First-principles data

Calculations on Si₂Al₃ in Immm with r2SCAN (remark: doubtful: it includes the strain energy of another functional's geometry) yield a formation energy of 0.25 eV/atom.